{"formula": "Sr3WO6", "sg": "R-3", "case": "molybdenum at the tungsten position (site 1 of 2), site fraction 1/4", "xc": "DFT-PBEsol", "energy of substitution [eV]": 1.01}
{"formula": "Cr3Si", "sg": "Pm-3n", "case": "palladium at the chromium position, site fraction 1/24", "xc": "MACE-MPA-0 (machine-learned potential)", "energy of substitution [eV]": 1.01}
{"formula": "Pt3NiO8", "sg": "R-3m", "case": "sheet, N = 2 layers", "xc": "r2SCAN+rVV10", "CBM depth below vacuum [eV]": 6.60}
{"formula": "Al5N3O3", "sg": "Pmm2", "case": "neutral oxygen self-interstitial, calculated in a cell of 44 atoms", "xc": "revTPSS", "calculated largest Eg near the Fermi energy [eV]": 3.378, "calculated energy separation between the highest filled and lowest empty states [eV]": 3.378}